First-principles data

Rb2CuTaS4 (Fddd) by PBE -> computed band gap 2.32 eV
Rb$_3$YCl$_6$ (P2$_1$/c) by r2SCAN+rVV10 -> magnetic moment per atom 0.00 μ_B/atom
Ca$_3$Mg$_2$N$_3$I (R3m) by PBE -> density ρ 3.51 g/cm^3, energy relative to competing phases 63 meV/atom, cohesive energy (E$_{coh}$) 3.77 eV atom⁻¹
cesium strontium trifluoride (R-3c) by HSE06 -> computed smallest direct band-gap energy E$_g$,dir 8.50 eV
CoNiGa$_2$ (P4/mmm) by r²SCAN -> largest atomic magnetic moment 0.89 μB, saturation magnetization 0.00 T, modulus of the electron spin polarization P(E$_F$) 0.0 %, energetic preference for ferromagnetism over the lowest-lying alternative ordering -4 meV per magnetic atom
lanthanum nickel manganese oxide (Fm-3m) by r²SCAN -> E$_f$ -2.81 eV atom⁻¹
Li4TiF7 (Imm2) by r2SCAN+U -> computed band gap 2.01 eV
V2BrCl3 (Pmmn) by r2SCAN+rVV10 -> largest atomic magnetic moment 2.38 μB, saturation magnetization 0.00 T, energetic preference for ferromagnetism over the lowest-lying alternative ordering -114.9 meV per magnetic atom
barium zirconium selenide (Pm-3m) by r2SCAN+rVV10 -> magnetic moment per atom 0.00 μ_B/atom
VFe$_3$ (Fm-3m) by r²SCAN -> E$_f$ -0.10 eV atom⁻¹
WOsPt (P21/m) by r²SCAN -> mean atomic volume 14.9 Å³ per atom
KAg$_4$AsO$_4$ (F-43m) by r²SCAN -> mean atomic volume 16.8 Å³ per atom
Fe$_3$Mo(SO$_4$)$_6$ (R3) by r²SCAN -> mean atomic volume 13.2 Å³ per atom
Mg$_4$TeSe$_3$ (P-6m2) by r2SCAN+rVV10 -> density ρ 4.42 g/cm^3, cohesive energy (E$_{coh}$) 3.56 eV atom⁻¹
RbFeF$_5$ (P4/m) by HSE06 -> band gap narrowing due to parallel spin alignment (HSE06) 0.82 eV, HSE06 energy gap of the FM spin configuration 2.27 eV
Li2FeCrO4 (Pmm2) by r2SCAN+U -> magnetic moment per atom 0.00 μ_B/atom
NbMnC$_2$ (P-6m2) by PBE -> shear modulus 145 GPa, Young's modulus (Y) 376 GPa
RbMgAs (P4/nmm) by HSE06 -> computed smallest direct band-gap energy E$_g$,dir 1.85 eV
Ag1 Te2 Tm1 (I41/amd, no. 141) by HSE06 (remark: 4f levels left out) -> computed smallest direct band-gap energy E$_g$,dir 1.91 eV
FeV$_3$O$_9$ (P6/mcc) by r2SCAN+U -> mean atomic volume 17.0 Å³ per atom
K$_2$YAuTe$_3$ (P6$_3$/mmc) by PBE -> E$_f$ -1.09 eV atom⁻¹
rhodium monoboride (P6$_3$/mmc), spin polarization neglected by r²SCAN -> E$_f$ -0.21 eV atom⁻¹
BaNi4Ge4 (I4/m) by r²SCAN -> E$_f$ -0.32 eV atom⁻¹
ZnReN$_2$ (P6$_3$/mmc) by r²SCAN -> computed band gap 0.00 eV